Computed values

ScRuIn(101̄0) surface (space group #189), t_film = 10.9 Å | MS1 | work function 4.18 eV
Sc₂NiAs (space group #38) | GGA-PBEsol | density of states within about 0.2 eV of the Fermi energy 0.665 states/eV per atom | mean carrier speed at the Fermi energy 2.622 10⁵ m/s | Voigt–Reuss–Hill shear modulus 64.34 GPa | isotropic Young's modulus in the Voigt–Reuss–Hill (VRH) scheme 161.9 GPa | Poisson's ratio (Voigt–Reuss–Hill average) 0.258 | longitudinal wave speed cL in a polycrystal 6.046 km s⁻¹